Calculated properties

When TaNbZnNi (P4mm, tetragonal) is calculated with PBEsol, the DOS within ~0.2 eV of E_F is 0.849 states/eV per atom, the ⟨v_F⟩ is 3.352 10⁵ m/s, the G_H is 43.12 GPa, the VRH-averaged elastic modulus E is 119.9 GPa, the elastic tensor component C11 is 233.4 GPa and the elastic tensor component C12 is 161.2 GPa. When Rh2PtNiAl4 (R-3m, rhombohedral) is calculated with BEEF-vdW, the DOS within ~0.2 eV of E_F is 0.587 states/eV per atom. We ran WC on Hf2ScN (P6_3/mmc, hexagonal) (uniaxial strain ε = +2.4% along [11-20]) and found that its DOS within ~0.2 eV of E_F is 1.022 states/eV per atom. We ran BLYP on LaPdCu2 (R3m, rhombohedral) and found that its DOS within ~0.2 eV of E_F is 0.499 states/eV per atom and its ⟨v_F⟩ is 4.428 10⁵ m/s. We ran r2SCAN on TaIr (I41/amd) and found that its DOS within ~0.2 eV of E_F is 0.505 states/eV per atom, its ⟨v_F⟩ is 5.022 10⁵ m/s, its isotropically averaged Drude plasma energy is 5.118 eV, its basal-plane Drude plasma energy ħω_p is 5.249 eV, its ω_p ∥ c is 4.844 eV and its product of resistivity and electron mean free path, averaged over directions is 11.70 10⁻¹⁶ Ω m². When YScZnIn (F-43m, cubic) is calculated with PBEsol, the DOS within ~0.2 eV of E_F is 0.781 states/eV per atom, the ⟨v_F⟩ is 2.816 10⁵ m/s, the G_H is 35.13 GPa, the VRH-averaged elastic modulus E is 90.58 GPa, the elastic tensor component C11 is 93.17 GPa and the elastic tensor component C12 is 60.82 GPa. When In2YSi2 (I4/mmm, tetragonal) is calculated with vdW-DF2, the DOS within ~0.2 eV of E_F is 0.555 states/eV per atom. When B2 CoFe (Pm-3m) is calculated with LDA, the DOS within ~0.2 eV of E_F is 0.927 states/eV per atom, the ⟨v_F⟩ is 3.217 10⁵ m/s, the spin polarisation near the Fermi level is -64.88 % and the maximum local spin moment is 2.584 μ_B. In the lab, it shows an ordered moment of 2.9 μB (for Fe). We ran AM05 on Pt2AgGa (P4/mmm, tetragonal) and found that its DOS within ~0.2 eV of E_F is 0.232 states/eV per atom and its ⟨v_F⟩ is 10.45 10⁵ m/s. When Y3CuAl5 (P-62m, hexagonal) is calculated with r2SCAN, the DOS within ~0.2 eV of E_F is 0.388 states/eV per atom. We ran WC on BaSrZn4 (P6/mmm) (on the lattice of BaSrAu4) and found that its DOS within ~0.2 eV of E_F is 0.894 states/eV per atom. When WAl (P6_3/mmc, hexagonal) (in the TaAl lattice) is calculated with r2SCAN, the DOS within ~0.2 eV of E_F is 0.552 states/eV per atom, the ⟨v_F⟩ is 6.527 10⁵ m/s, the isotropically averaged Drude plasma energy is 6.483 eV, the basal-plane Drude plasma energy ħω_p is 5.924 eV, the ω_p ∥ c is 7.477 eV and the product of resistivity and electron mean free path, averaged over directions is 8.573 10⁻¹⁶ Ω m². When AuCu4In (F-43m) is calculated with r2SCAN+SOC, the DOS within ~0.2 eV of E_F is 0.366 states/eV per atom. We ran HSE06 on CoNiAl2 (Cm, monoclinic) (in the PtNiAl2 lattice) and found that its DOS within ~0.2 eV of E_F is 0.278 states/eV per atom, its spin polarisation near the Fermi level is -32.88 % and its maximum local spin moment is 1.767 μ_B. We ran r2SCAN on Ta2MoSi (Ama2) (remark: doubtful: the average over energy may be far from the value at the Fermi level itself, and can even change the other way) and found that its DOS within ~0.2 eV of E_F is 0.485 states/eV per atom. We ran PBEsol on TiRh2Sn (I4/mmm, tetragonal) and found that its DOS within ~0.2 eV of E_F is 0.578 states/eV per atom, its ⟨v_F⟩ is 2.455 10⁵ m/s, its G_H is 79.89 GPa, its VRH-averaged elastic modulus E is 212.3 GPa, its elastic tensor component C11 is 270.0 GPa and its elastic tensor component C12 is 173.7 GPa. When La2ScCu (P4mm, tetragonal) (in the La2ScAg lattice) is calculated with LDA, the DOS within ~0.2 eV of E_F is 1.363 states/eV per atom and the ⟨v_F⟩ is 2.695 10⁵ m/s. When NiAu2Ga (Pmmm, orthorhombic) is calculated with HSE06, the DOS within ~0.2 eV of E_F is 0.362 states/eV per atom and the ⟨v_F⟩ is 7.847 10⁵ m/s. When CaZn2Al2 (P4/nmm, tetragonal) is calculated with PBEsol (remark: doubtful), the DOS within ~0.2 eV of E_F is 0.333 states/eV per atom. We ran r2SCAN on HfFeIrIn (F-43m, cubic) (ε_biax = +2.4% in the (110) plane) and found that its DOS within ~0.2 eV of E_F is 0.214 states/eV per atom, its ⟨v_F⟩ is 2.021 10⁵ m/s, its strain energy per atom is 20.54 meV per atom and its half-trace of the in-plane stress tensor (compression negative) is 8.139 GPa. When TaWSe3S (Pm, monoclinic) (ε_biax = -1.5% in the (001) plane) is calculated with r2SCAN, the DOS within ~0.2 eV of E_F is 0.502 states/eV per atom. We ran PBEsol on LuZrPSe (R3m, rhombohedral) and found that its DOS within ~0.2 eV of E_F is 0.291 states/eV per atom, its ⟨v_F⟩ is 3.450 10⁵ m/s, its G_H is 59.70 GPa, its VRH-averaged elastic modulus E is 151.2 GPa, its elastic tensor component C11 is 168.2 GPa and its elastic tensor component C12 is 63.76 GPa. We ran PBEsol on ordered ScGa0.5Al0.5 (Fm-3m, cubic) and found that its DOS within ~0.2 eV of E_F is 0.437 states/eV per atom, its G_H is 37.62 GPa, its VRH-averaged elastic modulus E is 97.87 GPa, its elastic tensor component C11 is 94.93 GPa, its elastic tensor component C12 is 75.35 GPa and its elastic tensor component C44 is 84.15 GPa. When Ti4Si3Pd (P4/mmm, tetragonal) is calculated with PBEsol, the DOS within ~0.2 eV of E_F is 0.739 states/eV per atom, the G_H is 70.48 GPa, the VRH-averaged elastic modulus E is 184.5 GPa, the ν (Hill average) is 0.309, the polycrystalline longitudinal elastic wave velocity v_l is 6.764 km/s and the transverse acoustic velocity v_T in polycrystalline form is 3.557 km/s. We ran vdW-DF-cx on PdNb2S4Se2 (C2/m, monoclinic) (uniaxial strain ε = -0.5% along [010]) and found that its DOS within ~0.2 eV of E_F is 0.171 states/eV per atom. We ran r2SCAN+rVV10 on Hg2Al (P6_3mc, hexagonal) and found that its DOS within ~0.2 eV of E_F is 0.349 states/eV per atom. When Pd2AuAl (P4/mmm, tetragonal) is calculated with r2SCAN, the DOS within ~0.2 eV of E_F is 0.289 states/eV per atom, the ⟨v_F⟩ is 8.410 10⁵ m/s, the G_H is 48.93 GPa, the VRH-averaged elastic modulus E is 133.7 GPa, the elastic tensor component C11 is 220.3 GPa and the elastic tensor component C12 is 130.7 GPa. When WNb (P2_1/m, monoclinic) is calculated with PBEsol, the DOS within ~0.2 eV of E_F is 0.642 states/eV per atom, the ⟨v_F⟩ is 6.346 10⁵ m/s, the isotropically averaged Drude plasma energy is 7.741 eV and the product of resistivity and electron mean free path, averaged over directions is 7.158 10⁻¹⁶ Ω m². We ran AM05 on HfCuNiAl (P6_3mc, hexagonal) and found that its DOS within ~0.2 eV of E_F is 0.567 states/eV per atom. We ran MS1 on ZrIr2Ga (I4/mmm) and found that its DOS within ~0.2 eV of E_F is 0.248 states/eV per atom and its ⟨v_F⟩ is 8.294 10⁵ m/s. We ran HSE06 on Y2ZnAl (Amm2, orthorhombic) and found that its DOS within ~0.2 eV of E_F is 0.609 states/eV per atom and its ⟨v_F⟩ is 3.559 10⁵ m/s. We ran PBEsol on ZrWC (P-62m, hexagonal) and found that its DOS within ~0.2 eV of E_F is 0.710 states/eV per atom, its G_H is 115.6 GPa, its VRH-averaged elastic modulus E is 301.0 GPa, its elastic tensor component C11 is 368.0 GPa, its elastic tensor component C12 is 230.2 GPa and its elastic tensor component C13 is 156.6 GPa.